r2SCAN+SOC run on In2BAl2P5 (I-4m2, #119) finished: enthalpy of formation = -0.3 eV atom⁻¹
DFT-LDA run on HgCd2SSe2 (Cm) (remark: without LO-TO splitting) finished: highest-frequency Γ mode without LO–TO splitting = 272 1/cm
PET-OMat-S (machine-learned potential) run on BaCu4P2 (R-3m) finished: lowest zone-centre optic mode frequency (negative when imaginary) = 69.77 1/cm
MS-B86bl run on ScTi2Fe3 (P4/mmm) finished: N(E) within ~0.2 eV of EF = 0.347 states/eV per atom